First-principles data

F4Ge (space group I-43m, #217) was studied in r2SCAN+rVV10, where its mass density equals 3.38 g/cm3, its E_compound − E_competing phases equals 36 meV per atom and its cohesion energy equals 4.03 eV per atom. As measured, it has a density of 3.148 g/cm³ (solid).
Within r2SCAN+rVV10 with HSE06 band edges, chalcopyrite AgInTe2(110) on orthorhombic Ca3SiO(001) is found to have a valence band offset Ev(AgInTe2) − Ev(Ca3SiO) of -0.975 eV and a conduction band offset Ec(AgInTe2) − Ec(Ca3SiO) of -0.732 eV.